Simulation summary

bare Mo(110), reaction MoO2Cl2 → MoO2Cl* + Cl* at a full inhibitor layer of butylphosphonic acid (bound by BuPO3H2 → PC4H10O3* + ½ H2; 5.9 per nm²), less one molecule per cell,, 1.54 nm² cell
functional: r²SCAN+rVV10
remark: the reference layer relaxed to a lower form
Bader charge on the reacting Cl atom in the transition state: -0.59 e